1. AgInTe2 [I-42d], Lu substituting for In, 1 in 8: hybrid DFT (HSE06) calculated maximum gap around the Fermi energy 1.173 eV, calculated electronic gap between occupied and empty levels 1.173 eV; vs expt.: undoped AgInTe2 (I-42d): band gap 1.0 eV (bulk)
2. As1 Ca4 N1 Te1 [Cmcm], P_{As}, 1 in every 4 substituted: BEEF-vdW calculated maximum gap around the Fermi energy 0.828 eV, calculated electronic gap between occupied and empty levels 0.828 eV